| crystal | space group | case | functional | volume per atom [A^3/atom] |
|---|---|---|---|---|
| MgIrLi2 | I4/mmm, no. 139 | - | PBEsol | 14.5 |
| Li2Lu2Pd2SnSi | R3m | - | PET-OMat-S (machine-learned potential) | 17.3 |
| Ba2TaO4 | I4/mmm, no. 139 | +0.8% uniaxial strain parallel to [001] | PBEsol | 15.7 |
| BiAlO3 | P21/m, no. 11 | - | GAM | 14.2 |